Simulation summary

1. MnFe3NiAl3 (R-3m): DFT (r2SCAN) ρ_calc 6.18 g/cm3, energy relative to competing phases 109 meV/atom, cohesion energy 4.32 eV/atom, density of states at the Fermi energy 0.55 per eV per atom
2. stillwellite-type BaBPO5: a fit to the RPA's screening (on r2SCAN's bands) screening wavenumber 1.43 Å⁻¹
3. Ni3InSnS2 (P2/m, #10): DFT (r2SCAN) shear elastic modulus 39 GPa, E-modulus 102 GPa
4. Y2BiO2 (P-3m1, #164), (01-11) slab: DFT (r2SCAN) vacuum work function 3.74 eV
5. RaIn2Te4 (Cccm, #66): hybrid DFT (HSE06) theoretical electronic band gap 1.92 eV
6. NbNi8InGa6 (Pm-3m): hybrid DFT (HSE06) theoretical electronic band gap 0.00 eV
7. TlHfO(AsO4) (Pna2_1, #33), start: r²SCAN: G₀W₀@r2SCAN G0W0-corrected r2SCAN minimum direct band gap 6.09 eV, Eg,dir − Eg (G0W0 on r2SCAN) 0.00 eV
8. RuIr (P-6m2, #187), (10-11) slab: DFT (r2SCAN) surface energy per unit area 2.93 J/m²
9. Al2TeO6 (P321, #150): DD-r2SCANH with spin-orbit coupling DD-r²SCANH Eg(min. direct) − Eg(fundamental) 0.00 eV
10. TiMnAl2 (P4/mmm, #123): DFT (r2SCAN) ρ_calc 4.36 g/cm3, energy relative to competing phases 25 meV/atom, cohesion energy 4.15 eV/atom, density of states at the Fermi energy 0.66 per eV per atom
11. Ba23HgSb8(BO3)8 (P3m1, #156): HSEsol E_f -2.40 eV/atom
12. La5Tl3 (P4/ncc, #130): DFT (r2SCAN) ρ_calc 8.15 g/cm3, energy relative to competing phases 10 meV/atom, cohesion energy 3.71 eV/atom, density of states at the Fermi energy 0.71 per eV per atom